Calculated properties

crystal	symmetry	system	functional	remark	site spin magnetisation (Voronoi-cell integration) [electrons]
β-trisilicon tetranitride	-	defect pair of Ti incorporated on the Si sublattice and a H interstitial, charge 0, spin 1/2, about Cs symmetry, nucleus: Si with 4 N at 1.67 to 1.75 Å, 3.02 Å from the atom with the most spin, mean of 2 alike	DD-PBE0 on HSE06 geometries	-	0.005
diamond cubic Si	Fd-3m	interstitial Hf, charge +1, spin 3/2, about Td symmetry, nucleus: Si with 4 Si at 2.32 to 2.35 Å, 4.84 Å from the atom with the most spin, mean of 4 alike	r2SCAN on HSE06 geometries	-	0.014
monoclinic hafnium dioxide	#14	defect pair of F incorporated on the O sublattice and a H interstitial, charge -1, spin 1/2, on the O site with 3 Hf at a mean 2.08 Å, about C1 symmetry, nucleus: Hf with 6 O at 2.10 to 2.20 Å and 1 F at 2.19 Å, with the most spin	PBEsol on HSE06 geometries	this charge is never the stable one	0.196
4H-carborundum	#186	defect pair of Ti incorporated on the Si sublattice and a Si vacancy defect, 4H polytype, charge -3, spin 1/2, on the hexagonal site of Si and the quasi-cubic site of Si, about C1 symmetry, nucleus: Ti with 4 C at 1.85 to 2.19 Å, part of the defect, 4.32 Å from the atom with the most spin	DD-PBE0 on HSE06 geometries	-	0.005
low quartz (silicon dioxide)	-	Cu incorporated on the Si sublattice, charge +1, spin 2, about C2 symmetry, nucleus: Si with 4 O at 1.60 to 1.65 Å, 3.08 Å from the atom with the most spin, mean of 2 alike	DD-PBE0 on HSE06 geometries	a lower, rearranged state exists	-0.002